CuP2O6 (C2/c); r2SCAN+U+rVV10; modulus of elasticity in shear: 30 GPa; Young's modulus E: 75 GPa
Zr4CuAl7 (P2/m); DFT-r2SCAN; modulus of elasticity in shear: 103 GPa; Young's modulus E: 243 GPa
InSbO2F4 (P21/c); r2SCAN+rVV10; modulus of elasticity in shear: 42 GPa; Young's modulus E: 100 GPa
Ti2AlC (R-3m); DFT-r2SCAN; modulus of elasticity in shear: 113 GPa; Young's modulus E: 268 GPa [lab value: Ti2AlC (MAX phase, P63/mmc): Young's modulus 277 GPa; Ti2AlC (P63/mmc): shear modulus 118 GPa]
Li3VO4 (Pmn21); r2SCAN+rVV10; modulus of elasticity in shear: 36 GPa; Young's modulus E: 93 GPa
Nd2NiIn (Cmcm); DFT-PBEsol; modulus of elasticity in shear: 23 GPa; Young's modulus E: 59 GPa
Sc3PdAl2 (Fd-3m); DFT-r2SCAN; modulus of elasticity in shear: 54 GPa; Young's modulus E: 137 GPa
Sc2Hf3MoN6 (C2/m); DFT-r2SCAN; modulus of elasticity in shear: 168 GPa; Young's modulus E: 417 GPa
TlHf21Sb13N15 (R3); DFT-r2SCAN; modulus of elasticity in shear: 24 GPa; Young's modulus E: 59 GPa
PdCu2Al3 (P-3m1); DFT-r2SCAN; modulus of elasticity in shear: 52 GPa; Young's modulus E: 140 GPa
Mg12TeS11 (P21/m); DFT-r2SCAN; modulus of elasticity in shear: 54 GPa; Young's modulus E: 130 GPa
NaNb4C3S2 (P-3m1); DFT-r2SCAN; modulus of elasticity in shear: 108 GPa; Young's modulus E: 267 GPa
Bi2Se3 (Cmcm); r2SCAN+rVV10; modulus of elasticity in shear: 19 GPa; Young's modulus E: 47 GPa [lab value: Bi2Se3 (R-3m): Young's modulus 58.6 GPa (thin film on sapphire, approximate value)]
KHf2S4 (P21/m); DFT-r2SCAN; modulus of elasticity in shear: 23 GPa; Young's modulus E: 59 GPa
La3ScNi3Pt (Pmm2); DFT-r2SCAN; modulus of elasticity in shear: 19 GPa; Young's modulus E: 52 GPa
TaAu2 (P4/nmm); DFT-r2SCAN; modulus of elasticity in shear: 26 GPa; Young's modulus E: 73 GPa